Calculated properties

crystal; case; method; remark; result
Q³ α-cristobalite SiO2(101) surface (4.9 SiOH nm⁻²); "band of the O-H stretch of weakly hydrogen-bonded OH bonded to Si (the higher in wavenumber of 2 such; one mode per cell) at the reacting site after the step O-H* + RuCpEt(CO)2 → O-Ru(C5H5)(CO)2* + C2H6, simulation cell of 1.6 nm²"; r2SCAN+rVV10; the product may have lower forms; "mean bond length ⟨r⟩ of the stretching bonds 0.961 Å; Cartesian harmonic force constant k coupling the two atoms along their bond 50.0 eV/Å²; dHB(H···O) 2.29 Å"
β-Si3N4(0001) with 6.0 NH2/nm² and 6.0 NH/nm²; "band of the symmetric N-H stretch of weakly hydrogen-bonded NH2 bonded to Si (5 modes per cell) at the reacting site before the step N-MoF5* + N2H4 → N-MoF4(NHNH2)* + HF (earlier: MoF6 binds at N-H and loses F as HF; one surface proton had also moved), simulation cell of 1.5 nm²"; DFT-PBEsol; -; mean bond length ⟨r⟩ of the stretching bonds 1.023 Å
InGaZnO4 (amorphous, surface OH: 6.9 nm⁻²); "band of the antisymmetric C-H stretch of CH3 bonded to C (mixed with the antisymmetric C-H stretch of CH2 bonded to C and Zn; 3 modes per cell) at the reacting site after the step O-H* + ZnEt2 → O-ZnEt* + C2H6, simulation cell of 1.2 nm²"; rev-vdW-DF2; "one small patch, and a learned potential made the glass; the product may have lower forms"; mean bond length ⟨r⟩ of the stretching bonds 1.103 Å
bare (111)-oriented Al; band of the symmetric Mo-C stretch of C bonded to Mo and O (one mode per cell) at the reacting site after the step Mo(CO)6 → Mo(CO)5* + CO*, simulation cell of 1.1 nm²; DFT-PBEsol; the product may have lower forms; mean bond length ⟨r⟩ of the stretching bonds 2.000 Å